Simulation summary

## tetragonal AgCuAl2 (I-4m2)
GAM results
mean atomic volume: 15.3 A^3/atom

## monoclinic Cu3AuF8 (C2/m)
HSE06+D3(BJ) results
remark: not the ground state; doubtful
hole conductivity effective mass (directional harmonic mean): 3.389 mₑ

## cubic AlVO4 (F-43m), under biaxial strain of +2% in the (001) plane, other dimensions fixed
DFT-HSE06 results
remark: without LO-TO splitting
top zone-centre optical mode: 1024 cm⁻¹

## tetragonal Rb2Mg2PSb (P4mm)
BLYP results
lowest q = 0 optical phonon frequency ν_opt (minus sign if imaginary): 55.49 cm⁻¹

## monoclinic ordered Sn0.5Ge0.5 (C2/m)
DFT-r2SCAN results
density of electronic states g(E) within roughly 0.2 eV on either side of the Fermi level: 0.014 states/eV per atom

## cubic LuAl (Pm-3m), -1.6% [001] uniaxial strain
DFT-PBEsol results
mean atomic volume: 20.8 A^3/atom

## CuAgIn2Se2Te2 (P1)
DFT-PBEsol results
mean atomic volume: 28.3 A^3/atom

## rhombohedral MoS2, +3% [11-20] uniaxial strain
HSE06+D3(BJ) results
computed direct gap E_g,dir: 2.035 eV